Calculated properties

| Formula | Symmetry | Functional | Mean distance from Sr to its 8 nearest neighbours [Å] |
|---|---|---|---|
| SrO2 | C2/c, No. 15 | HSE06 hybrid DFT | 2.563 |